Calculations on T2-Al₂C₂Mg with a fit to the RPA's screening (on r²SCAN's bands) yield a screening wavenumber of 1.33 Å⁻¹.

Calculations on Bi4MgO9 [P2/c] with a fit to the RPA's screening (on r²SCAN's bands) yield a screening wavenumber of 1.31 Å⁻¹.

With a fit to the RPA's screening (on r²SCAN's bands), we obtain for Li3Ta8Os3Ir5Sn5Ge3 [Pmm2] a screening wavenumber of 1.41 Å⁻¹.

Calculations on Al₃CuN₅P [P2₁] with a fit to the RPA's screening (on r²SCAN's bands) yield a screening wavenumber of 1.42 Å⁻¹.

With a fit to the RPA's screening (on r²SCAN's bands), we obtain for MgZnO2 [Pna21] a screening wavenumber of 1.36 Å⁻¹.

Calculations on HfO₄Rb₂Sr [P2/c] with a fit to the RPA's screening (on r²SCAN's bands) yield a screening wavenumber of 1.39 Å⁻¹.

Calculations on Al₃AsBr₂Li₃SbTe₂ [Pmm2] with a fit to the RPA's screening (on r²SCAN's bands) yield a screening wavenumber of 1.12 Å⁻¹.

With a fit to the RPA's screening (on r²SCAN's bands), we obtain for GaIrO₃ [R3̄] a screening wavenumber of 1.49 Å⁻¹.

With a fit to the RPA's screening (on r²SCAN's bands), we obtain for O₁₂Pb₄TiZr [Cmmm] a screening wavenumber of 1.35 Å⁻¹.

With a fit to the RPA's screening (on r²SCAN's bands), we obtain for Cl₂SSc₂Se [P2/c] a screening wavenumber of 1.25 Å⁻¹.

With a fit to the RPA's screening (on r²SCAN's bands), we obtain for O₂Sr [I4/mmm] a screening wavenumber of 1.46 Å⁻¹.

Calculations on ZnInGaO4 [R3m] with a fit to the RPA's screening (on r²SCAN's bands) yield a screening wavenumber of 1.43 Å⁻¹.